{"compound": "Hf2MoTiN4", "space_group": "I4/mmm", "method": "PET-OMat-S (machine-learned potential)", "V/N [Å³/atom]": 10.8}